HSE06 hybrid DFT predicts that the monoclinic AgCdGaTe₃ (010) surface in Cm (film 8.9 angstroms in thickness) has an ionisation energy of 5.64 eV.
PBEsol+D3(BJ) gives the (010) surface of BiGaSe3 in P21/m (15.6 Å film) (remark: doubtful: the cells may differ in a second way, such as a distortion that only some of them made, so their differences needn't come from the stated change) an ionisation energy of 5.24 eV.
HSE06 hybrid DFT predicts that the (11-20) surface of CdS in R3m (6.2 Å film) has an ionisation energy of 6.55 eV. When CdS (P63mc) is measured, the ionisation energy is 7.21 eV.
rev-vdW-DF2 gives a sheet of TaVMo2O11 in R3m (2 layers) (remark: doubtful) an ionisation energy of 8.92 eV.
HISS gives the cubic Sr₂RuH₆ (110) surface in Fm3̄m (film 8.0 angstroms in thickness) an ionisation energy of 5.19 eV.
DFT-LDA gives the tetragonal Ti₅Se₄ (001) surface in I4/m (film 3.4 angstroms in thickness) an ionisation energy of 3.91 eV.
PBEsol+D3(BJ)+SOC gives the tetragonal NaBaAgSnSe₄ (100) surface in I4̄ (film 14.8 angstroms in thickness) an ionisation energy of 5.26 eV.
HSE06 hybrid DFT predicts that the tetragonal ordered Mg₀.₂Cd₀.₈O (100) surface in I4̄ (film 7.8 angstroms in thickness) has an ionisation energy of 6.20 eV.
GGA-PBEsol predicts that a neutral S vacancy (site 2 of 4) in a sheet of Sn2PtS4Se2 (27-atom cell) (remark: doubtful) has an ionisation energy of 5.29 eV.
DFT-LDA gives the (010) surface of In4AlP2As3 in Cm (4.2 Å film) an ionisation energy of 5.49 eV.
r2SCAN meta-GGA gives the orthorhombic HgGeSe (110) surface in Pmn2₁ (film 9.9 angstroms in thickness) an ionisation energy of 4.79 eV.
SCAN+rVV10 gives the orthorhombic sodium iodate (100) surface in Pnma (film 12.8 angstroms in thickness) an ionisation energy of 7.25 eV.
r2SCAN meta-GGA gives the double perovskite calcium magnesium tungstate (010) surface (film 11.1 angstroms in thickness) an ionisation energy of 5.82 eV.
HSE06 hybrid DFT gives the rhombohedral magnesium zirconate (112̄0) surface in R3̄ (film 8.0 angstroms in thickness) an ionisation energy of 7.32 eV.
GGA-PBEsol gives the tetragonal Cs₂PtH₄ (100) surface in P4₂/mnm (film 6.1 angstroms in thickness) an ionisation energy of 4.28 eV.
DFT-LDA predicts that a (001) film of RbNaMgO₂ (thickness t ≈ 9 Å (ordered-cell indices), Tl substitution at the outermost Rb sites) has an ionisation energy of 4.22 eV.
GGA-PBEsol gives a (0001) film of magnesium bismuthide (≈14 Å thick, Bi → As substitution at the outermost Bi sites) an ionisation energy of 5.39 eV.
DFT-LDA gives a sheet of Pt4S3Se3Te2 in Cm (1 layer) (remark: doubtful) an ionisation energy of 5.51 eV.
HISS+SOC predicts that a sheet of monoclinic Sb₂AsS₂ in C2/m (2L) (remark: doubtful: this k-mesh is coarse for a metal) has an ionisation energy of 4.90 eV.
GGA-PBEsol predicts that the tetragonal Ba₂TiSe₄ (100) surface in I4/mmm (film 7.4 angstroms in thickness) (remark: doubtful: the cell's symmetry or starting geometry may have kept it from a lower structure) has an ionisation energy of 4.20 eV.
r2SCAN meta-GGA gives the tetragonal ThCo₂P₂ (100) surface in P4/nmm (film 4.0 angstroms in thickness) an ionisation energy of 3.87 eV.
r2SCAN meta-GGA predicts that the (010) surface of MgZn3SeTe3 in Cm (10.7 Å film) has an ionisation energy of 5.67 eV.
mBEEF predicts that the monoclinic lithium orthotantalate (010) surface in C2/m (film 6.1 angstroms in thickness) has an ionisation energy of 7.29 eV.
DFT-LDA gives the (11-20) surface of 15R-ZnS in R3m (3.8 Å film) an ionisation energy of 6.23 eV. Measurements on ZnS (phase not stated) find an ionisation energy of 7.5 eV (photothreshold).